First-principles data

We ran HSE06 on Ge4SSeTe2 (Fmm2) and found that its lattice constant a is 7.969 Å, its lattice constant b is 11.65 Å, its lattice constant c is 8.665 Å, its density is 5.423 g/cm³ and its mean distance to the nearest neighbour is 2.627 Å.